Calculated properties

## monoclinic PdCu3Au (C2/c)
DFT (r2SCAN) results
closest Cu–Cu contact distance: 2.56 Å
Pd–Cu nearest-neighbor distance: 2.63 Å
Cu–Au nearest-neighbor distance: 2.64 Å

## tetragonal Hf15In4Al (P4/mmm)
DFT (r2SCAN) results
N(EF): 0.72 per eV per atom

## ScRuPdAl (P4mm)
DFT (r2SCAN) results
electric field gradient Vzz at Sc: 1.03 ×10²¹ V/m²
asymmetry parameter η of the Sc EFG tensor: 0.00
Sc NQCC (absolute value): 5.50 MHz
highest Sc NQR frequency: 1.18 MHz
electric field gradient Vzz at Ru: 2.68 ×10²¹ V/m²
asymmetry parameter η of the Ru EFG tensor: 0.00

## Na3MgIr2O6 (C2/m)
DFT (r2SCAN) results
absolute local spin moment on Ir including SOC: 0.25 μ_B

## tetragonal ScCo2NiC (P4/mmm)
DFT (r2SCAN) results
magnetic moment on the scandium atom: -0.22 μ_B
magnetic moment on the cobalt atom: 1.47 μ_B
magnetic moment on the nickel atom: 0.48 μ_B
magnetic moment on the carbon atom: 0.12 μ_B

## monoclinic NH4Zn(HPO4)(H2PO4) (P21/c)
r2SCAN+rVV10 results
electron occupation of the 3p subshell per phosphorus atom: 1.1
mean energy of the filled phosphorus 3p states measured from the valence band edge: -5.13 eV
electron occupation of the 2p subshell per oxygen atom: 5.1
mean energy of the filled oxygen 2p states measured from the valence band edge: -2.88 eV

## Sc2PtAs (Amm2)
DFT (r2SCAN) results
N(EF): 0.36 per eV per atom

## tetragonal Ti2NbCu2Zn5 (P4/mbm)
DFT (r2SCAN) results
Ti–Cu nearest-neighbor distance: 2.43 Å
Cu–Zn nearest-neighbor distance: 2.45 Å
closest Zn–Zn contact distance: 2.50 Å
Nb–Zn nearest-neighbor distance: 2.74 Å

## tetragonal MgPd14Sn (P4/mmm)
DFT (r2SCAN) results
interband ε2 at 3 eV: 9.7
interband ε2 at 5 eV: 5.1

## Sr8As5I (I-4)
r2SCAN+rVV10 results
electron effective mass in the ab plane: 1.6 mₑ
me*[001]: 0.99 mₑ

## reedmergnerite (NaSi3BO8)
DFT (r2SCAN) results
hole effective mass at 10° from the b axis: 11 mₑ
hole effective mass at 15° from [111]: 22 mₑ
hole effective mass at 13° from [10−1]: 46 mₑ

## monoclinic ZnCrP2O7 (P21/c)
r2SCAN+U shifted to the HSE06 gap results
zero-frequency electronic refractive index: 1.68
electronic dielectric constant: 2.81
589 nm refractive index: 1.69
optical birefringence (λ → ∞): 0.037
Δn(589 nm): 0.039
constringence: 64

## orthorhombic YZnAl2 (Cmcm)
DFT (r2SCAN) results
second-order elastic constant C11: 144 GPa
second-order elastic constant C12: 52.5 GPa
second-order elastic constant C13: 42.6 GPa
second-order elastic constant C22: 173 GPa
second-order elastic constant C23: 28.5 GPa
second-order elastic constant C33: 186 GPa

## orthorhombic BaSi2 (Pnma)
DFT (r2SCAN) results
hole mass along the a-axis: 0.43 mₑ
m*h,∥c: 0.92 mₑ
b-axis hole effective mass: 0.94 mₑ

## monoclinic C5H10N2O6 (P21)
hybrid DFT (HSE06) results
calculated Eg (direct): 6.58 eV
calculated Eg^SOC: 6.58 eV

## trigonal IrPdPt (P3m1)
DFT (r2SCAN) results
ρλ along the worst axis: 5.27 ×10⁻¹⁶ Ω m²